SnPdLi2 (F-43m, no. 216) | r2SCAN meta-GGA | ρ(300 K): 8.3 μΩ-cm
antiperovskite AlLa3N (Pm-3m, no. 221) | r2SCAN meta-GGA | ρ(300 K): 40.9 μΩ-cm
Tl3Pd5Se2 (I4/mmm, no. 139) | r2SCAN meta-GGA | ρ(300 K): 54.9 μΩ-cm
CaNiZnSi2 (I-4m2) | r2SCAN meta-GGA | ρ(300 K): 11.8 μΩ-cm
GaV2C MAX phase | r2SCAN meta-GGA | ρ(300 K): 21.8 μΩ-cm
BiCdPd (F-43m, no. 216) | DFT (PBEsol) | ρ(300 K): 10.8 μΩ-cm
LuSbTe (P4/nmm, no. 129) | DFT (PBEsol) | ρ(300 K): 20.5 μΩ-cm
Zr2CBi (P63/mmc, no. 194) | r2SCAN meta-GGA | ρ(300 K): 21.0 μΩ-cm
TiBH (R-3m, no. 166) | r2SCAN meta-GGA | ρ(300 K): 11.8 μΩ-cm
GaIr2Mg (Fm-3m, no. 225) | r2SCAN meta-GGA | ρ(300 K): 2.8 μΩ-cm
Cu2SrLi2As2 (R-3m, no. 166) | r2SCAN meta-GGA | ρ(300 K): 56.3 μΩ-cm
BePt (P4/mmm, no. 123) | DFT (PBEsol) | ρ(300 K): 5.6 μΩ-cm